DFT results

- Nb5Pd2 (No. 139): r2SCAN+rVV10 formation energy -0.19 eV per atom
- CsIrP (No. 129): vdW-DF3-opt2 mass per unit volume 6.44 g cm⁻³, energy above the lowest-energy combination of other phases -6 meV/atom, N(EF) 0.55 per eV per atom
- Y36Mo5TeO72 (No. 2): r2SCAN net magnetization 0.00 Bohr magnetons per atom
- BiInS (Pnma): r2SCAN+rVV10 bulk elastic modulus 32 GPa
- Ca7Sn3O2 (Cmmm), (010) surface: RPBE (remark: on (010), next to Ca and Sn) RPBE activation energy for N2 dissociation from the gas phase 1.50 eV, RPBE activation energy for N2* dissociation 1.62 eV, RPBE energy of the N2 dissociation transition state relative to the gas-phase molecule and clean surface 1.473 eV, RPBE dissociative adsorption energy of N2 (adjacent fragments) 0.23 eV
- La7LuAg8O16 (No. 166): B3LYP net magnetization 0.00 Bohr magnetons per atom
- AuIn5Se8 (No. 111): r2SCAN with spin-orbit coupling Rashba character of the spin texture around the conduction band minimum in r²SCAN 0.00 %, single-axis share of the spin texture at the conduction band minimum in r²SCAN 50 %, r²SCAN-calculated overall uniaxial share of spin polarisation at the conduction band edge 50 %, ΔE_valley (VBM, r2SCAN) 0.000 meV
- Rb2SbBr5 (No. 107): r2SCAN+rVV10 formation energy -1.35 eV per atom